Calculated properties

Formula & Space group & System & Method & Result \\
\hline
MgZnSn2O6 & Cm & - & PBE & mean bond length between the Mg site and its 4 nearest neighbours 1.981 angstrom \\
HfZrNbN3 & I4mm & +1% (110) biaxial strain & r²SCAN & cell volume per atom 11.7 Å³ per atom \\
C15 Be2Ta & - & 12 GPa & PBE & cell volume per atom 10.9 Å³ per atom \\
Hf2TaNbC4 & C2/m & -1% (001) biaxial strain & PBE & cell volume per atom 11.6 Å³ per atom \\